First-principles data

amorphous SiO2 surface with an OH density of 4.1 nm⁻², reaction O-H* + Ru(dmpd)2 → O-Ru(dmpd)* + Hdmpd (Ru(dmpd)2 = bis(2,4-dimethylpentadienyl)ruthenium) at a full inhibitor layer of bis(dimethylamino)dimethylsilane (bound by SiMe2(NMe2)2 + H* → SiC4H12N* + C2H7N; 2.1 per nm²), less one molecule per cell,, 1.45 nm² periodic slab, gas held at 10 Pa | transition-state theory on rev-vdW-DF2//r2SCAN+rVV10 (remark: not checked against measurements; one patch of a glass that a learned potential made; the reference layer relaxed to a lower form; the slab has a lower form; with estimated vibrations) | log10 of the net rate per site in s⁻¹, ignoring competing reactions (150 °C) -9.8 | log10 of the net rate per site in s⁻¹, ignoring competing reactions (250 °C) -8.2 | log10 of the net rate per site in s⁻¹, ignoring competing reactions (350 °C) -7.1